hexagonal ordered Ba$_{0.5}$Sr$_{0.5}$ [P6$_3$/mmc, No. 194], point defect K$_{Ba}$, site fraction 1/18 by PBEsol → substitution energy E$_{sub}$ 0.40 eV
BiSbAs2 [Pm], Sn substituting for As (next to 2 Bi and 4 Sb), 1 in 16 by HSE06 (remark: doubtful: it includes the strain energy of another functional's geometry) → substitution energy E$_{sub}$ 0.29 eV
CaTi2O4 [Cmcm], Li substituting for Ti, 1 in 12 by HSE06 → substitution energy E$_{sub}$ 0.06 eV
delafossite ScCuO$_2$ [R$\bar{3}$m, No. 166], point defect Ta$_{Cu}$, site fraction 1/7 by r2SCAN → substitution energy E$_{sub}$ 1.14 eV
RbHgSbSe3 [P21/c], In substituting for Hg, 1 in 4 by r2SCAN (remark: doubtful: the k-mesh, or the interpolation on it, may be too coarse) → substitution energy E$_{sub}$ -0.16 eV
orthorhombic Cu2GeSe3 [Imm2], Sn substituting for Se (next to 2 Cu and 2 Ge), 1 in 15 by r2SCAN+rVV10 → substitution energy E$_{sub}$ 1.01 eV
PdV$_2$Te$_6$, point defect Ir$_{V}$ in a sheet, site fraction 1/6 by PBEsol (remark: doubtful) → substitution energy E$_{sub}$ 0.38 eV
tetragonal ordered AlP$_{0.5}$Sb$_{0.5}$ [I$\bar{4}$2d, No. 122], point defect Se$_{Sb}$, site fraction 1/10 by PET-OMat-S (machine-learned potential) → substitution energy E$_{sub}$ -0.84 eV
orthorhombic MgZr$_2$N$_3$ [Pnma, No. 62], point defect Co$_{Mg}$, site fraction 1/8 by PBEsol → substitution energy E$_{sub}$ 2.89 eV
trigonal HfZrTiTe$_6$ [P3m1, No. 156], point defect Ta$_{Hf}$, site fraction 1/4 by HSE06+D3(BJ) → substitution energy E$_{sub}$ 1.83 eV
PdTe2 [P-3m1], P substituting for Te, 1 in 18 by r2SCAN+rVV10 (remark: doubtful: it includes the strain energy of another functional's geometry) → substitution energy E$_{sub}$ 0.86 eV
hexagonal Y$_5$Ge$_3$ [P6$_3$/mcm, No. 193], point defect Pt$_{Ge}$, site fraction 1/12 by r2SCAN → substitution energy E$_{sub}$ 0.14 eV
orthorhombic LiAlSi$_2$O$_6$ [C222, No. 21], point defect F$_{O}$ (3-fold site), site fraction 1/18 by HSE06 (remark: doubtful: it includes the strain energy of another functional's geometry) → substitution energy E$_{sub}$ 3.92 eV
Sc6RuP2 [P31m], Zr substituting for Sc (11-fold site), 1 in 18 by PBEsol → substitution energy E$_{sub}$ -0.04 eV
rhombohedral In$_3$Se$_4$ [R$\bar{3}$m, No. 166], point defect Ir$_{In}$ (6-fold site), site fraction 1/12 by MS0 (remark: doubtful: it includes the strain energy of another functional's geometry) → substitution energy E$_{sub}$ 1.27 eV
rhombohedral V$_2$CS$_2$ [R$\bar{3}$m, No. 166], point defect Se$_{S}$, site fraction 1/14 by r2SCAN+D3(BJ) → substitution energy E$_{sub}$ 0.41 eV
rhombohedral BaRhPt$_2$Ga$_4$ [R$\bar{3}$m, No. 166], point defect Cu$_{Rh}$, site fraction 1/4 by PBEsol → substitution energy E$_{sub}$ 1.03 eV
tetragonal magnesium acetylide [P4$_2$/mnm, No. 136], point defect Ge$_{Mg}$, site fraction 1/16 by PBEsol → substitution energy E$_{sub}$ 3.93 eV
Cs2Ag2HfSe4 [C222], Nb substituting for Hf, 1 in 4 by TM (remark: doubtful: it includes the strain energy of another functional's geometry) → substitution energy E$_{sub}$ 2.35 eV
tetragonal LaY$_2$In$_9$ [P4/mmm, No. 123], point defect Ta$_{Y}$, site fraction 1/4 by PBEsol (remark: doubtful) → substitution energy E$_{sub}$ 3.23 eV
trigonal ordered HfSe$_{1.4}$Te$_{0.6}$ [P3m1, No. 156], point defect Nb$_{Hf}$ (site 5 of 5), site fraction 1/15 by rVV10 → substitution energy E$_{sub}$ 1.61 eV
monoclinic Pt$_4$AuSn [P2$_1$/m, No. 11], point defect Ag$_{Pt}$ (next to 1 Au, 10 Pt and 1 Sn), site fraction 1/16 by HSE06 → substitution energy E$_{sub}$ -0.01 eV
tetragonal Sc$_2$NbSi$_2$ [P4/mbm, No. 127], point defect Zr$_{Nb}$, site fraction 1/6 by r2SCAN → substitution energy E$_{sub}$ -0.18 eV
Cu2CdGeSSe3 [P1, #1], substitutional Hg on the Cd site, sublattice concentration 1/5 by SOGGA (remark: doubtful: it includes the strain energy of another functional's geometry) → substitution energy E$_{sub}$ 0.66 eV
orthorhombic CoNiGe$_4$ [Fmmm, No. 69], point defect Al$_{Ge}$, site fraction 1/16 by PET-OMAD-S (machine-learned potential) → substitution energy E$_{sub}$ -0.55 eV
hexagonal V$_2$Ru$_3$Ir$_3$ [P$\bar{6}$m2, No. 187], point defect Au$_{Ir}$, site fraction 1/9 by r2SCAN+SOC (remark: doubtful: it includes the strain energy of another functional's geometry) → substitution energy E$_{sub}$ 1.17 eV
triclinic bismuth tetratitanate [P$\bar{1}$, No. 2], point defect P$_{O}$ (site 5 of 6), site fraction 1/22 by MACE-MPA-0+D3(BJ) (machine-learned potential) → substitution energy E$_{sub}$ 6.80 eV
monoclinic MgPb$_4$S$_2$Se$_3$ [Cm, No. 8], point defect In$_{Pb}$ (site 4 of 4), site fraction 1/12 by PET-OMAD-S (machine-learned potential) → substitution energy E$_{sub}$ 0.27 eV
inverse perovskite La$_3$InO, point defect Bi$_{In}$, site fraction 1/8 by LDA (remark: doubtful: it includes the strain energy of another functional's geometry) → substitution energy E$_{sub}$ -0.69 eV
SrCu2O3 [Cmmm], N substituting for O (3-fold site), 1 in 18 by PBEsol → substitution energy E$_{sub}$ 3.46 eV
tetragonal CrCuAl$_2$ [P4/mmm, No. 123], point defect Ni$_{Cr}$, site fraction 1/8 by HSE06 (remark: doubtful) → substitution energy E$_{sub}$ -0.85 eV
cubic cadmium sulfide [F$\bar{4}$3m, No. 216], point defect Ir$_{Cd}$, site fraction 1/16 by r2SCAN-L (remark: doubtful: it includes the strain energy of another functional's geometry) → substitution energy E$_{sub}$ 3.26 eV